AlB2As3 [P3m1], -0.8% biaxial strain in the (0001) plane; rVV10; density of states within about 0.4 eV of the Fermi level: 0.230 states/eV per atom; energy relative to the unstrained cell: 2.063 meV/atom; mean in-plane stress, positive in tension: -2.208 GPa
ordered PdGe0.5Si0.5 [P4/mmm, #123]; DFT-PBE; formation energy: -0.28 eV/atom
PdNi [R-3m, #166], (0001) in-plane biaxial strain of -0.75%; DFT-PBEsol; strain normal to the (0001) plane: 0.570 %
KMgP [P4/nmm, #129]; DFT-PBE; lowest optical phonon at the zone centre (negative if imaginary): 104.5 cm⁻¹; mean electronic relative permittivity: 6.049; long-wavelength refractive index (mean over directions): 2.459